First-principles data

hydroxylated monoclinic ZrO2(-111), with 4.5 bridging OH per nm², surface Zr atom (bonded to 7 O, and to Cl of the adsorbate; 1.1 Å below the adsorbate-free surface's top heavy atom) beside reacted Si(nPr)Cl3 (split into C3H7Cl2Si (on O and Zr) and Cl (on Zr)), coverage 0.75 per nm² by PBEsol ΔSCF on r2SCAN+rVV10 geometries (remark: its lab check passed, but had no case like this; its calibration, in a metal, may not carry over; other products may be lower; less sure for a transition metal in a compound) -> zirconium 3d5/2 ionisation energy referred to the adsorbate-free surface's vacuum level after calibration against a single measured line 186.09 eV
a free-standing (100) film of 6 cation layers cut from cubic (fluorite, Fm-3m) CeO2, with 4 H2O taken up on each face per 29 Å² cell by r2SCAN+rVV10 (remark: not checked against measurements) -> longitudinal surface stress along the 5.43 Å edge of the surface cell (negative if compressive) -0.78 N/m, surface stress f⊥ (perpendicular to the 5.43 Å cell edge, positive for tension) -0.78 N/m, abs. shear surface stress (along the 5.43 Å cell axis) 0.13 N/m
MFM capacitor of tetragonal (P4mm) BaTiO₃ (001) with its Ir-terminated IrAl(001) top and bottom electrodes shorted, abrupt interfaces, CsCl-type IrAl strained to match a single-domain, BaO-terminated film of 17 cation planes, numbered from the film face carrying negative bound charge by r2SCAN+rVV10 (remark: not checked against measurements; the electrode is strained by up to 6.2%) -> g(EF) for cation layer 1 0.085 per eV per cation, g(EF) for cation layer 2 0.20 per eV per cation, g(EF) for cation layer 3 0.0024 per eV per cation, g(EF) for cation layer 4 0.086 per eV per cation, g(EF) for cation layer 5 0.00062 per eV per cation, g(EF) for cation layer 6 0.011 per eV per cation
α-quartz SiO2(0001) with 9.7 F per nm², surface F atom (bonded to Si; level with the surface's top heavy atom; one of 7 alike) by HSE06 ΔSCF on r2SCAN+rVV10 geometries (remark: its lab check passed, but had no case like this) -> vacuum-referenced F 1s core-level binding energy calibrated against one experimental peak 693.44 eV
InGaZnO₄ (amorphous, low density, 5.24 g/cm³), O atom (bonded to 2 In and 1 Ga; to 3 In and 1 Ga without the defect; 3.12 Å from the defect) at an O vacancy holding one H (charge +1; as H on metal; the missing O was bonded to 1 In, 2 Ga and 1 Zn; nearest metals Ga at 2.0 Å, Ga at 2.0 Å, Zn at 2.1 Å, In at 2.4 Å and Zn at 3.7 Å) by DFT (r2SCAN) (remark: such values missed their lab check; a learned potential made the glass; the structure isn't a minimum in HSE06) -> electric quadrupole coupling constant C_Q of the O-17 nucleus 3.72 MHz, EFG asymmetry parameter η 0.59
amorphous 1:3:2 indium-gallium-zinc oxide, O atom (bonded to 2 Ga and 2 Zn at 1.86 to 2.11 Å), undefected host, quenched structure no. 4 by DFT (r2SCAN) (remark: such values missed their lab check; a learned potential made the glass) -> electric quadrupole coupling constant C_Q of the O-17 nucleus -2.10 MHz, EFG asymmetry parameter η 0.36
Si₃Ge in the P-4m2 structure with 2.08% substitution of Si by Sb (7.5×10²⁰ cm⁻³), ordered alloy, periodic array of neutral dopants, site beside 2 Si and 2 Ge, at the undoped r2SCAN lattice, site symmetry mm2, no spin-orbit coupling by TASK on r2SCAN geometries (remark: the same calculation in HSE06 missed its lab check; another form is close in energy, and other methods may prefer it; the sampled k-points may miss some valleys) -> Fermi level position with respect to the valence band edge (EF − Ev) 1.181 eV, optical (conductivity) effective mass of electrons 0.435 m₀, plasma energy Ep without background dielectric screening 1.55 eV
surface reaction N(CH₃)₂(ads) + NH₃(ads) → HN(CH₃)₂(ads) + NH₂(ads) on Mo(111) by rev-vdW-DF2 (remark: this method missed its lab check) -> activation energy relative to the separately adsorbed reactants 0.70 eV
B2 HfOs, crystal structure from r2SCAN by LAK + Boltzmann transport with a constant mean free path (remark: not checked against measurements) -> orbital MR (B ⊥ I, Bλ = 100 T nm, three-axis average) 1.7 %, orbital MR (B ⊥ I, Bλ = 1000 T nm, three-axis average) 73 %, orbital magnetoresistance with field parallel to current (average of three axes, B times mean free path = 100 T nm) 0.23 %, orbital magnetoresistance with field parallel to current (average of three axes, B times mean free path = 1000 T nm) 2.5 %
β-Si₃N₄(0001) surface with 6.0 NH₂/nm² and 6.0 NH/nm², reaction N-H* + SiH2I2 → N-SiHI2* + H2 (first ligand exchange), slab area 1.50 nm² per cell by transition-state theory on HSE06-D3(BJ)//r2SCAN+rVV10 (remark: r2SCAN+rVV10 missed its lab check on barriers) -> log10 of the barrier-crossing rate in s⁻¹ per vacant site from the gas phase at 100 °C and 1 Torr -7.6, log10 of the barrier-crossing rate in s⁻¹ per vacant site from the gas phase at 200 °C and 1 Torr -6.0, log10 of the barrier-crossing rate in s⁻¹ per vacant site from the gas phase at 300 °C and 1 Torr -5.0, log10 of the barrier-crossing rate in s⁻¹ per vacant site from the gas phase at 400 °C and 1 Torr -4.2, lg(k/s⁻¹) for passage over the barrier from the adsorbed state at 100 °C -5.0, lg(k/s⁻¹) for passage over the barrier from the adsorbed state at 200 °C -1.2
OH⁻ attack on a WO₂(OH)-OWO₂OH cluster representing WO₃ with W–O bond rupture in aqueous medium, explicit solvation by 6 extra waters, 1 molar etchant, hydrolytic mechanism by LC-ωPBE-D3(BJ)/SMD//B3LYP-D4 (remark: this method missed its lab check; the metal has fewer neighbors than in many solids, so may react far more easily than its film; the metal may hold too few waters; ωB97M-V's barriers on metals are below measured ones; forms with a further bridge, which can be much lower, were left out) -> Gibbs free energy barrier at 25 °C (largest rise from the reactants or any preceding minimum) 17.2 kJ mol⁻¹, lg(k/s⁻¹) per bond from Eyring theory at 25 °C and c(etchant) = 1 mol/L 9.8
H₂O/TiN(100) adsorption system with a bare substrate, undissociated, 0.86 molecules/nm² by r2SCAN+rVV10 -> distortion energy of the surface on adsorption 0.04 eV, adsorbate deformation energy 0.00 eV, E_int between the deformed adsorbate and surface -0.76 eV, nonlocal dispersion component of E_ads -0.13 eV, change in zero-point energy upon adsorption 0.08 eV, maximum harmonic frequency of the adsorbate 3760 cm⁻¹
aqueous reaction [Sc(OH)₄(H₂O)₂]⁻ (OC-6, S = 0) → [Sc(OH)₄(H₂O)]⁻ (TBPY-5, S = 0), mass-balanced with liquid-phase water by ωB97M-V/SMD//B3LYP-D4 with 12 explicit outer waters and a learned potential's vibrations (remark: not checked against measurements; unsure by about 10 kJ/mol) -> standard Gibbs free energy change at 25 °C 11.0 kJ mol⁻¹
monoclinic ordered Hf₀.₅Zr₀.₅O₂ [Pc], C-N pair (C_O–N_O), chemically ordered alloy, most stable configuration at every charge state by DFT (r2SCAN) (remark: not checked against measurements) -> defect relaxation volume in charge state +1 at EF = E_VBM 5.5 Å³, relaxation volume in charge state +1 with the Fermi level at the conduction band minimum 7.6 Å³, strain derivative of the defect formation energy, dE_f/dε, for biaxial tension in the (001) plane, q = +1, EF at the VBM -305 meV/%, formation energy change per unit tensile strain under [100] uniaxial stress, q = +1, EF at the valence band maximum -133 meV/%
C₂H₄ adsorbed on silicon (100)-(2×1) with one OH and one H on every dimer, the OH groups lined up on the same side of the row, undissociated, 0.85 molecules/nm² by r2SCAN+rVV10 (remark: at best metastable, as a reacted form is lower in r2SCAN+rVV10) -> net charge of the adsorbed species by Bader partitioning 0.03 e, vacuum energy level shift on adsorption -0.13 eV
LaCuGe2 [Cmcm], r2SCAN structure, axes c < a < b by r2SCAN + spin-orbit coupling -> ballistic conductance per unit area across the (001) plane 0.317 ×10¹⁵ S/m², ballistic conductance per unit area across the (100) plane 0.339 ×10¹⁵ S/m², ballistic conductance per unit area across the (010) plane 0.198 ×10¹⁵ S/m², ballistic conductance per unit area across the (110) plane 0.336 ×10¹⁵ S/m², ballistic conductance per unit area across the (101) plane 0.305 ×10¹⁵ S/m², ballistic conductance per unit area across the (011) plane 0.315 ×10¹⁵ S/m²